DFT results

crystal	space group	system	theory	net magnetic moment μ [μB/atom]
Fe2OS	P-6m2	at 10 GPa	LAK	2.0
SnTiMn4O8	I-4m2, no. 119	-	PBE+U	0.0
Rb3Mn2VO6	P-1	-	PBE+U	0.0
Rh2MnO4	Fd-3m, no. 227	+2.4% biaxial strain parallel to (001)	PBEsol	0.0
Fe2MoB4	Immm, no. 71	+0.75% biaxial strain parallel to (100)	PBE	0.2
CrKRb2F7	P4/mbm, no. 127	-	PBE+U	0.2
VTi2Hf2N5	Imm2, no. 44	-	LDA	0.0
Bi3AlMn2	P-6m2, no. 187	pressure: 9 GPa	PBEsol	0.9